DFT results

tetragonal NiRuSi₄ in P4/mmm; PBEsol (remark: doubtful: the cell and its end members may not have kept one structure); energy of mixing from NiSi2 and RuSi2 in the Fm-3m structure -55.96 meV/atom
cubic Ni₃RuSi₈ in Pm3̄m; PBE; energy of mixing from NiSi2 and RuSi2 in the Fm-3m structure -58.48 meV/atom
NiRu3Si8 in Pm-3m; r2SCAN (remark: doubtful: it includes the strain energy of another functional's geometry); energy of mixing from NiSi2 and RuSi2 in the Fm-3m structure -48.52 meV/atom